Calculated properties

Calculations on a Si vacancy near the interface of pseudomorphic Si0.5Ge0.5 on Si(001) (0.7 Å into the Si from interface 1, at a site bonded to 1 Ge + 3 Si) with TASK (remark: one site in one model; the defect moves or rebonds away from this site; the same calculation in HSE06 missed its lab check) yield an E_t − E_v (-1/-2), Si0.5Ge0.5 of 0.41 eV.

Calculations on a Si dangling bond (backed by two Si and one Ge, a centre of the Pb family) with B in place of the Si near the interface of SiO2/Si0.5Ge0.5(001) strained to Si (0.9 Å into the Si0.5Ge0.5 from interface 1) with r²SCAN (remark: one site in one model; the same calculation in HSE06 missed its lab check) yield an E_t − E_v (0/-1), Si0.5Ge0.5 of 0.37 eV.